compound	space group	system	theory	remark	highest zone-center phonon [cm⁻¹]
BaCa₂OP₂Sr	I4mm	uniaxial strain ε = +1% along [001]	HSE06	without LO-TO splitting	383